DFT results

When a 2D sheet of GaAl₃In₄Se₄Te₄ is calculated with PBE (remark: doubtful), the ionisation energy is 5.0 eV.
When CoPt2Ni (space group Pmmm) is calculated with EAM (force field), the GH is 60.91 GPa, the Young's modulus (Voigt–Reuss–Hill average) is 167.5 GPa, the Hill-averaged Poisson ratio is 0.375, the speed of sound (longitudinal, polycrystalline) is 4.294 km/s, the polycrystalline transverse sound velocity is 1.919 km/s and the Debye temperature from elastic wave velocities is 275.9 K.
We ran PBE on SnGeSi₂O₈ (space group P1) and found that its excess enthalpy over a mechanical mixture of Cc GeSiO₄ and Cc SnSiO₄ is -1.615 meV/atom.
When Bi₂GaIn (space group P4̄m2) is calculated with PET-OMat-S (machine-learned potential), the formation energy is 0.1 eV/atom.
We ran WC on the (10-10) surface of wurtzite InSb (space group P63mc) (4.0 Å film) and found that its electron affinity is 3.7 eV. When InSb (zincblende, F-43m) is measured, the electron affinity is 4.59 eV (298 K).
We ran PBEsol on the (010) surface of TaNbAsP (space group Imm2) (6.8 Å film) (remark: doubtful: it includes the strain energy of another functional's geometry) and found that its E_surf is 2.7 J m-2.
We ran PBEsol on L10 NiCu and found that its ρ is 9.424 g/cm3, its mean NN distance is 2.468 Å, its average bond length from Cu to its 12 closest atoms is 2.479 Å and its average bond length from Ni to its 12 closest atoms is 2.479 Å.
We ran rSCAN on boron nitride (space group P6̄m2) (remark: doubtful: it includes the strain energy of another functional's geometry) and found that its formation energy is -1.4 eV/atom. As measured, BN (h-BN (graphite-like hexagonal)) has a formation enthalpy of -250.6 kJ/mol, or -1.299 eV/atom (298 K, fluorine combustion calorimetry).